Computed values

[HISS] MnCoO4 (C2/m), 2D sheet, 2 layers thick (remark: doubtful: this k-mesh is coarse for a metal): ionisation energy = 10.2 eV
[r2SCAN] Ba4LaO5 (I4), (1 0 0)-oriented surface, 8.5 Å thin film: electron work function = 2.4 eV
[MACE-MPA-0 (machine-learned potential)] Hf4AuGaN2 (P-6m2): volume = 16 Å3/atom
[r2SCAN0] WMoSTe3 (P3m1): calculated maximum bandgap in the neighbourhood of the Fermi energy = 1.165 eV, calculated E_LUMO − E_HOMO = 1.165 eV
[LDA] Hf4MoPd (P4/mmm): DOS within ~0.2 eV of EF = 1.270 states/eV per atom
[PET-OMat-S (machine-learned potential)] Ge2N2O (Cm), Sn substituting for Ge, 1 in 12: ΔE_sub = 1.1 eV
[r2SCAN+SOC] Y6Ge2Se3S (P-1), neutral S-on-Ge antisite, 36-atom cell: DOS within ~0.4 eV of EF = 0.305 states/eV per atom
[WC] Fe3Ir (Pmmn): calculated band gap Eg = 0.0 eV
[HISS] Fe3Pt (I4/mmm), (1 0 0)-oriented surface, 3.7 Å thin film (remark: doubtful: the run may have ended in a false, metastable or unconverged electronic or spin state): magnetization M = 2.6 μ_B/atom
[SevenNet-l3i5 (machine-learned potential)] Rh5Sn (Cmmm): lowest zone-centre optic mode frequency (negative when imaginary) = 74.50 cm^-1
[r2SCAN] La4Pd2Sn5 (C2/m), Y substituting for La (15-fold site), 1 in 12: unit-cell parameter a = 14.74 Å, b-axis lattice constant = 4.672 Å, c-axis lattice parameter = 11.28 Å, average nearest-neighbor distance at the 15-coordinate dopant site = 3.577 Å, lattice volume change on a per-atom basis = -0.775 %
[r2SCAN] Cd3Zn5Te8 (P1), As-for-Te substitution (As_Te) (site 7 of 8), 1/16 substitution: calculated maximum bandgap in the neighbourhood of the Fermi energy = 1.239 eV, calculated E_LUMO − E_HOMO = 0.000 eV
[SevenNet-l3i5 (machine-learned potential)] La4Ga2Al (R-3m): volume = 31 Å3/atom
[r2SCAN] Mn2PtNi9 (P-3m1), (0001)-oriented surface, 18.4 Å thin film (remark: doubtful: it includes the strain energy of another functional's geometry): surface energy γ = 2.1 J m-2
[PBEsol] V5Cu (Cmmm), (010) surface, 18.0 Å film: surface energy γ = 3.1 J m-2
[PBEsol] Fe3Pt2Ni (P4/mmm), (1 0 1)-oriented surface, 10.3 Å thin film: calculated band gap Eg = 0.0 eV
[r2SCAN] PtAgF6 (P-31c), neutral Ag-site vacancy (V_Ag), 48-atom host supercell: average nearest-neighbor outward relaxation at the defect site = 0.047 Å, maximum displacement of a host atom from its unrelaxed position = 0.130 Å
[PBEsol] TaMo (Pmmm), (110) surface, 11.7 Å film: DOS within ~0.2 eV of EF = 0.739 states/eV per atom
[DD-PBE0] β-UCdO4, neutral U antisite on the Cd site (U_Cd), 24-atom host supercell (remark: doubtful): calculated maximum bandgap in the neighbourhood of the Fermi energy = 1.030 eV
[WC] InGa4P2N2Sb (Imm2) (remark: doubtful: it includes the strain energy of another functional's geometry): formation energy from the elements = -0.2 eV atom⁻¹
[rSCAN] beta-lead dioxide (P42/mnm), Re-for-Pb substitution (Re_Pb), 1/8 substitution (remark: doubtful: it includes the strain energy of another functional's geometry): ΔE_sub = -2.8 eV
[SCAN+rVV10] MgZr5In6 (P-1): DOS within ~0.4 eV of EF = 0.535 states/eV per atom
[r2SCAN] Rh2Si (Pnma), (0 0 1)-oriented surface, 11.1 Å thin film: average nearest-neighbor distance = 2.390 Å, slab thickness between the outermost nuclei = 9.803 Å, shortest interatomic distance = 2.301 Å
[HSE12] B2NP (Pmc21), (1 1 0)-oriented surface, 7.5 Å thin film: CBM depth below vacuum = 3.6 eV
[r2SCAN] Fe5Ni6Ge (Immm): lowest zone-centre optic mode frequency (negative when imaginary) = 99.34 cm^-1
[SG4] Ti3WAl2 (P4/mmm), neutral W-site vacancy (V_W), 24-atom host supercell: DOS within ~0.4 eV of EF = 0.853 states/eV per atom
[r2SCAN] Ag3TeS3 (P21/m): formation energy from the elements = 0.0 eV atom⁻¹
[SevenNet-0 (machine-learned potential)] Pd3NiSb8 (R-3), (0001)-oriented surface, 7.4 Å thin film: surface energy γ = 0.5 J m-2
[r2SCAN] SrIr2As2 (I4/mmm): unit-cell parameter a = 4.053 Å, c-axis lattice parameter = 12.27 Å
[HSE06] CaMg2AsSb (P3m1), (11-20)-oriented surface, 11.2 Å thin film: average nearest-neighbor distance = 2.760 Å, slab thickness between the outermost nuclei = 9.614 Å, shortest interatomic distance = 2.607 Å
[mBEEF] Ag4In (R-3m), (0001)-oriented surface, 11.7 Å thin film (remark: doubtful: it includes the strain energy of another functional's geometry): surface energy γ = 0.8 J m-2
[HSE06] Sc3RhNi2Sn3 (P-62m), (10-10) surface, 12.6 Å film: DOS within ~0.2 eV of EF = 0.429 states/eV per atom